{"formula": "Ga3Mg", "sg": "Pm-3m, no. 221", "xc": "r²SCAN", "average net Bader charge per Mg atom [e]": 1.58, "average net Bader charge per Ga atom [e]": -0.53}
{"formula": "GaMg2LaGe", "sg": "I4mm, no. 107", "xc": "r²SCAN", "net magnetization [T]": 0.037, "spin polarization P at the Fermi energy [%]": 5}